DFT results

| crystal | symmetry | case | method | remark | result |
|---|---|---|---|---|---|
| ZnInGaO₄ | R3m, #160 | point defect Na_Ga, ordered model, charge -2, no free-carrier scattering, 1e20 defects/cm³ | HSE06 (partly with r2SCAN force constants) + T-matrix and Boltzmann transport | the same calculation in r2SCAN missed its lab check on dopants that give free carriers; the defect's scattering is probably a little low; the real, disordered material conducts heat much less well | lattice thermal conductivity at 300 K (along c) 15.7 W/(m K) |
| 4H-SiC | - | point defect Pd_Si, 4H polytype, hexagonal (h) Si site, charge +2, no free-carrier scattering, averaged over directions | r2SCAN + T-matrix and Boltzmann transport | this method missed its lab check on dopants that give free carriers; the defect's scattering is probably a little low; rough, as it's largely extrapolated to long waves | lattice thermal conductivity at 300 K (1e21 defects/cm³) 55.9 W/(m K) |
| wurtzite AlN | P63mc | As on Al's site, charge -1, 1 unpaired electron, no free-carrier scattering, 1e20 defects/cm³, averaged over directions | HSE06 (partly with r2SCAN force constants) + T-matrix and Boltzmann transport | the same calculation in r2SCAN missed its lab check on dopants that give free carriers; the defect's scattering is probably a little low; leaves out scattering by the defect's spin or reorientation; from a small supercell, whose images affect the defect strongly | lattice thermal conductivity at 300 K (free paths limited by boundaries to 20 nm) 25.6 W/(m K); lattice thermal conductivity at 300 K (free paths limited by boundaries to 100 nm) 46.3 W/(m K); lattice thermal conductivity at 300 K (free paths limited by boundaries to 1000 nm) 65.5 W/(m K) |
| zinc-blende GaSb | F-43m, #216 | point defect Co_Ga, charge -1, 3 unpaired electrons, no free-carrier scattering | r2SCAN + T-matrix and Boltzmann transport | this method missed its lab check on dopants that give free carriers; the defect's scattering is probably a little low; leaves out scattering by the defect's spin or reorientation | lattice thermal conductivity at 300 K (1e17 defects/cm³) 36.2 W/(m K); lattice thermal conductivity at 300 K (1e18 defects/cm³) 36.1 W/(m K); lattice thermal conductivity at 300 K (1e19 defects/cm³) 35.3 W/(m K); lattice thermal conductivity at 300 K (1e20 defects/cm³) 29.4 W/(m K); lattice thermal conductivity at 300 K (1e21 defects/cm³) 15.4 W/(m K) |
| rutile SnO₂ | P4₂/mnm, #136 | point defect S_O, neutral, 1e20 defects/cm³, averaged over directions | r2SCAN + T-matrix and Boltzmann transport | this method missed its lab check | lattice thermal conductivity at 300 K (with only the defect's mass change) 46.1 W/(m K); lattice thermal conductivity at 300 K (with only the defect's force-constant change) 36.2 W/(m K) |
| hexagonal InN | - | point defect W_In, charge +3, no free-carrier scattering, 1e20 defects/cm³, averaged over directions | HSE06 (partly with r2SCAN force constants) + T-matrix and Boltzmann transport | the same calculation in r2SCAN missed its lab check on dopants that give free carriers; the defect's scattering is probably a little low; from a small supercell, whose images affect the defect strongly | lattice thermal conductivity at 300 K (free paths limited by boundaries to 20 nm) 8.74 W/(m K); lattice thermal conductivity at 300 K (free paths limited by boundaries to 100 nm) 17.1 W/(m K); lattice thermal conductivity at 300 K (free paths limited by boundaries to 1000 nm) 31.6 W/(m K) |
| wurtzite GaN | P6₃mc, #186 | point defect Bi_Ga, charge +2, no free-carrier scattering, averaged over directions | PBEsol (partly with r2SCAN force constants) + T-matrix and Boltzmann transport | the same calculation in r2SCAN missed its lab check on dopants that give free carriers; the defect's scattering is probably a little low; from a small supercell, whose images affect the defect strongly | lattice thermal conductivity at 300 K (1e17 defects/cm³) 224 W/(m K); lattice thermal conductivity at 300 K (1e18 defects/cm³) 216 W/(m K); lattice thermal conductivity at 300 K (1e19 defects/cm³) 176 W/(m K); lattice thermal conductivity at 300 K (1e20 defects/cm³) 86.8 W/(m K); lattice thermal conductivity at 300 K (1e21 defects/cm³) 27.5 W/(m K) |
| β-Ga2O3 | C2/m | interstitial Al, charge +3, no free-carrier scattering, 1e20 defects/cm³, averaged over directions | PBEsol (partly with r2SCAN force constants) + T-matrix and Boltzmann transport | the same calculation in r2SCAN missed its lab check on dopants that give free carriers; the defect's scattering is probably a little low | lattice thermal conductivity at 300 K (with only the defect's force-constant change, as if it had no mass) 11.4 W/(m K) |
| zinc-blende Ge₀.₅Si₀.₅ | - | point defect Ir_Ge, ordered model, neutral, 1 unpaired electron, 1e20 defects/cm³ | r2SCAN + T-matrix and Boltzmann transport | this method missed its lab check; leaves out scattering by the defect's spin or reorientation; the real, disordered material conducts heat much less well | lattice thermal conductivity at 300 K (with only the defect's mass change) 47.0 W/(m K); lattice thermal conductivity at 300 K (with only the defect's force-constant change) 39.5 W/(m K) |
| diamond-cubic Ge | Fd-3m, #227 | point defect Te_Ge, neutral, 1e20 defects/cm³ | r2SCAN + T-matrix and Boltzmann transport | this method missed its lab check; sensitive to a small gap between the defect's levels | lattice thermal conductivity at 300 K (with only the defect's mass change) 51.2 W/(m K); lattice thermal conductivity at 300 K (with only the defect's force-constant change) 41.0 W/(m K) |
| monoclinic HfO₂ | P2₁/c, #14 | point defect As_O, threefold O site, charge +1, As relaxed off the site, like an interstitial beside a vacancy, no free-carrier scattering, 1e20 defects/cm³, axes a < b < c | PBEsol (partly with r2SCAN force constants) + T-matrix and Boltzmann transport | the same calculation in r2SCAN missed its lab check on dopants that give free carriers; the defect's scattering is probably a little low; the host's anharmonic force constants fit less well than usual | lattice thermal conductivity at 300 K (along a) 9.10 W/(m K); lattice thermal conductivity at 300 K (along b) 9.93 W/(m K); lattice thermal conductivity at 300 K (perpendicular to a and b) 8.03 W/(m K) |
| zinc-blende BP | F-43m | H on P's site, charge -1, 1 unpaired electron, H relaxed off the site, no free-carrier scattering | r2SCAN + T-matrix and Boltzmann transport | this method missed its lab check on dopants that give free carriers; leaves out scattering by the defect's spin or reorientation; rough, as it's largely extrapolated to long waves | lattice thermal conductivity at 300 K (1e21 defects/cm³) 51.1 W/(m K) |
| β-Si₃N₄ | - | point defect Cd_Si, charge -2, no free-carrier scattering, averaged over directions | r2SCAN + T-matrix and Boltzmann transport | this method missed its lab check on dopants that give free carriers; the defect's scattering is probably a little low; rough, as it's largely extrapolated to long waves; this method makes the pure crystal's conductivity far too high | lattice thermal conductivity at 300 K (1e21 defects/cm³) 17.0 W/(m K) |
| bixbyite In₂O₃ | Ia-3, #206 | point defect Co_In, S6-symmetric In site, charge +1, 1 unpaired electron, no free-carrier scattering, 1e20 defects/cm³ | r2SCAN + T-matrix and Boltzmann transport | this method missed its lab check on dopants that give free carriers; the defect's scattering is probably a little low; leaves out scattering by the defect's spin or reorientation; the change in the bonds probably reaches beyond the atoms calculated | lattice thermal conductivity at 300 K (free paths limited by boundaries to 20 nm) 3.56 W/(m K); lattice thermal conductivity at 300 K (free paths limited by boundaries to 100 nm) 5.95 W/(m K); lattice thermal conductivity at 300 K (free paths limited by boundaries to 1000 nm) 10.1 W/(m K) |